- amorphous oxide with a metal composition of In:Ga:Zn = 2:2:1, O atom (bonded to 1 In, 1 Ga and 2 Zn at 1.88 to 2.16 Å), defect-free quenched configuration #2: HSE06 on r2SCAN geometries (remark: such values missed their lab check; a learned potential made the glass) quadrupole coupling C_Q of ¹⁷O 2.14 MHz
- amorphous InGaZnO4 generated with a cooling rate of 3 K/ps, O atom (bonded to 1 In and 2 Ga; 2.77 Å from the defect) at interstitial H (charge -1; as a hydroxyl; nearest metals Ga at 2.4 Å, In at 2.7 Å, Ga at 2.7 Å, In at 2.9 Å and Ga at 3.2 Å): HSE06 on r2SCAN geometries (remark: such values missed their lab check; a learned potential made the glass; it may ionize in a larger cell; metals trap two of the electrons, and in HSE06 such forms are almost never as stable as charge +1) quadrupole coupling C_Q of ¹⁷O 6.21 MHz
- amorphous oxide with a metal composition of In:Ga:Zn = 3:1:1, O atom (bonded to 1 In and 3 Zn; to 2 In and 2 Zn without the defect; 3.89 Å from the defect) at interstitial H (charge +1; as a hydroxyl; nearest metals Zn at 2.4 Å, Zn at 2.4 Å, In at 2.6 Å, Zn at 2.8 Å and Zn at 2.9 Å): HSE06 on r2SCAN geometries (remark: such values missed their lab check; a learned potential made the glass) quadrupole coupling C_Q of ¹⁷O 4.48 MHz
- a-Ga2O3, O atom (bonded to 3 Ga; 3.56 Å from the defect) at an O vacancy holding one H (charge +1; as H on metal; the missing O was bonded to 3 Ga; nearest metals Ga at 1.7 Å, Ga at 1.8 Å, Ga at 2.4 Å, Ga at 3.0 Å and Ga at 3.1 Å): LAK on r2SCAN geometries (remark: such values missed their lab check; a learned potential made the glass; includes a lasting rearrangement of the glass) quadrupole coupling C_Q of ¹⁷O 5.01 MHz
- amorphous oxide with a metal composition of In:Ga:Zn = 1:3:6, O atom (bonded to 1 Ga and 2 Zn; 2.80 Å from the defect) at an O vacancy (charge +2; the missing O was bonded to 1 Ga and 3 Zn; nearest metals Zn at 1.9 Å, Zn at 2.4 Å, Ga at 2.8 Å, Zn at 3.0 Å and Zn at 3.1 Å): LAK on r2SCAN geometries (remark: such values missed their lab check; a learned potential made the glass) quadrupole coupling C_Q of ¹⁷O 4.01 MHz
- amorphous InGaO_x (In/Ga = 1/1), O atom (bonded to 3 In; 1.77 Å from the defect) at interstitial H (charge +1; as a hydroxyl; nearest metals Ga at 2.4 Å, In at 2.6 Å, In at 2.6 Å, In at 2.9 Å and In at 3.2 Å): r2SCAN (remark: such values missed their lab check; a learned potential made the glass) quadrupole coupling C_Q of ¹⁷O 4.33 MHz, field-gradient asymmetry η 0.76
- amorphous In-Ga-Zn oxide (In:Ga:Zn = 10:1:1), O atom (bonded to 3 In and 1 Ga; 2.65 Å from the defect) at an O vacancy (charge 0; the missing O was bonded to 3 In; nearest metals In at 1.3 Å, In at 1.9 Å, In at 2.5 Å, In at 3.6 Å and In at 3.6 Å): HSE06 on r2SCAN geometries (remark: such values missed their lab check; a learned potential made the glass; includes a lasting rearrangement of the glass) quadrupole coupling C_Q of ¹⁷O 2.69 MHz
- amorphous oxide with a metal composition of In:Ga:Zn = 2:1:3, O atom (bonded to 1 In, 1 Ga and 2 Zn; 2.80 Å from the defect) at interstitial H (charge -1; as H on metal; nearest metals Zn at 1.6 Å, Zn at 1.9 Å, Zn at 2.8 Å, Zn at 3.0 Å and In at 3.1 Å): LAK on r2SCAN geometries (remark: such values missed their lab check; a learned potential made the glass; the structure isn't a minimum in HSE06; usually not the lowest form at this charge; the sign means little, as η is near 1) quadrupole coupling C_Q of ¹⁷O 2.63 MHz
- amorphous oxide with a metal composition of In:Ga:Zn = 5:1:3, O atom (bonded to 3 In and 1 Zn; 3.36 Å from the defect) at interstitial H (charge -1; as H on metal; nearest metals In at 1.8 Å, In at 2.3 Å, In at 2.4 Å, Zn at 2.7 Å and In at 3.4 Å): r2SCAN (remark: such values missed their lab check; a learned potential made the glass; usually not the lowest form at this charge; includes a lasting rearrangement of the glass) quadrupole coupling C_Q of ¹⁷O 2.61 MHz, field-gradient asymmetry η 0.40
- amorphous oxide with a metal composition of In:Ga:Zn = 5:1:6, O atom (bonded to 1 In and 3 Zn; 3.24 Å from the defect) at interstitial H (charge -1; as a hydroxyl; nearest metals In at 2.5 Å, In at 2.6 Å, Zn at 2.6 Å, Zn at 2.7 Å and In at 2.9 Å): LAK on r2SCAN geometries (remark: such values missed their lab check; a learned potential made the glass; it may ionize in a larger cell; metals trap two of the electrons, and in HSE06 such forms are almost never as stable as charge +1; includes a lasting rearrangement of the glass; the sign means little, as η is near 1) quadrupole coupling C_Q of ¹⁷O -1.75 MHz
- amorphous In-Ga-Zn oxide (In:Ga:Zn = 1:2:1), O atom (bonded to 1 In and 2 Zn at 1.89 to 1.98 Å), defect-free, quenched sample 2: HSE06 on r2SCAN geometries (remark: such values missed their lab check; a learned potential made the glass) quadrupole coupling C_Q of ¹⁷O 5.56 MHz
- amorphous GaZnO_x (Ga/Zn = 1/1), O atom (bonded to 2 Ga and 1 Zn; to 2 Ga and 2 Zn without the defect; 3.59 Å from the defect) at interstitial H (charge -1; as a hydroxyl; nearest metals Ga at 2.4 Å, Zn at 2.4 Å, Ga at 2.7 Å, Ga at 2.8 Å and Ga at 2.8 Å): HSE06 on r2SCAN geometries (remark: such values missed their lab check; a learned potential made the glass; metals trap two of the electrons, and in HSE06 such forms are almost never as stable as charge +1; includes a lasting rearrangement of the glass) quadrupole coupling C_Q of ¹⁷O 3.24 MHz